First-principles data

LaPdGa₂Si (space group I4mm, tetragonal)
functional: r2SCAN
c-axis resistivity–mean free path product: 20.29 10⁻¹⁶ Ω m²

Hf2ZnCd (space group P4/mmm), on the lattice of Hf2ZnIn
functional: r2SCAN
remark: doubtful: two programs disagree under PBEsol
c-axis resistivity–mean free path product: 19.38 10⁻¹⁶ Ω m²